DFT results

compound & space group & case & functional & remark & result \\
\hline
CuPdPtCo & P4mm & $\mathrm{Ga_{Cu}}$ defect, 1 out of 8 & PET-OMat-S (machine-learned potential) & - & ΔE$_{sub}$ -1.19 eV \\
(11-20)-oriented MoNbN$_{2}$ surface & P6$_{3}$/mmc & 4.3 Å thick film & r2SCAN & - & mean NN distance 2.081 Å; separation of the film's two opposite outermost atomic planes 2.762 Å; shortest interatomic contact 2.038 Å \\
Al$_{2}$MgSrSi$_{2}$ & P-3m1 & - & r2SCAN & - & N(E) within ~0.4 eV of E$_{F}$ 0.277 states/eV per atom; mixing energy relative to SrMgSi$_{4}$ and SrMgAl$_{4}$ in the P6/mmm structure -116.5 meV atom⁻¹ \\
MnFe2Co3 & P4/mmm & - & PBEsol & - & lowest zone-centre optic mode frequency (negative when imaginary) 154.9 cm⁻¹ \\
Rh$_{2}$Ir & I4$_{1}$/amd & - & PBEsol & - & ΔH$_{f}$ -0.01 eV atom⁻¹ \\
MgSnSi2O6 & - & neutral Mg-on-Si antisite in a sheet, 30-atom cell, from the pure elements & SCAN+rVV10 & doubtful: it includes the strain energy of another functional's geometry & formation energy 5.18 eV \\
gamma′-Co$_{3}$Ti & - & $\mathrm{Ca_{Ti}}$ defect, 1 out of 8 & r2SCAN & doubtful & unit-cell edge length a 3.620 Å; doped-site bond distance d$_{avg}$, averaged over the 12 nearest neighbours 2.649 Å; relative variation of the volume per atom 2.890 % \\
AcCsS$_{2}$ & R3m & - & r2SCAN+rVV10 & - & volume 34.6 Å^3/atom \\
Hf3Sn2Se5Te5 & P1 & neutral Se interstitial, 30-atom cell & rVV10 & - & N(E) within ~0.4 eV of E$_{F}$ 0.326 states/eV per atom \\
YNbSi & I4/mmm & (100) surface, 7.9 Å film & HSE06 & doubtful: it includes the strain energy of another functional's geometry & surface energy σ 1.91 J m⁻² \\
Ge$_{7}$S$_{2}$Te$_{5}$ & Cm & $\mathrm{S_{Te}}^{0}$ defect (site 1 of 5), 56 atoms per supercell, pure elements as reference & rev-vdW-DF2 & doubtful: it includes the strain energy of another functional's geometry & formation energy -0.49 eV \\
PdCaO$_{3}$ & P6$_{3}$22 & $\mathrm{V_{O}}^{0}$ defect, 30 atoms per supercell, pure elements as reference & r2SCAN & - & formation energy 2.37 eV \\